First-principles data

Formula	Symmetry	Functional	Remark	Result
RhNb2O7	C2221	r²SCAN+rVV10	the magnetic order is undecided	max. atomic moment 0.47 μB; magnetization 0.10 T; absolute value of the spin polarization at EF 88 %; magnetic energy difference ΔE = E_other − EFM (lowest-energy other order) 0.0 meV per magnetic atom
CoGaTaS5	P1	r²SCAN+rVV10	-	calculated band-gap energy 0.3 eV
Sr2GeO3	P21/c	r²SCAN	-	calculated Eg^dir 2.88 eV
CaHf(BH4)6	Fm-3	r²SCANh	the crystal is unstable	reaction energy for H2 evolution -0.01 eV per molecule
AuIrO2	R-3m	r²SCAN	-	incompressibility 196 GPa
HfZr4C4	P63/mmc	r²SCAN	-	formation energy -0.8 eV/atom
CuCoVO4	Cmcm	r²SCAN+U+rVV10	-	mean atomic volume 11 Å3/atom
BaCoZnAs2	I-4m2	PBEsol	-	formation energy -0.5 eV/atom
ScTeI7	P-1	r²SCAN+rVV10	-	density 4.90 g/cc; energy relative to competing phases 3 meV/atom; cohesive energy 2.58 eV/atom
Al2MoTe4	R-3	r²SCAN+rVV10	-	magnetic moment 0.0 Bohr magnetons per atom
Pd2Pt2In (1 1 -1)	C2/c	r²SCAN	-	vacuum work function 4.8 eV
WS4	P21	r²SCAN+rVV10	-	magnetic moment 0.0 Bohr magnetons per atom